{"compound": "PtTa2S6", "space_group": "C2/m", "method": "HSE06+D3(BJ)", "computed electronic band gap [eV]": 0.00}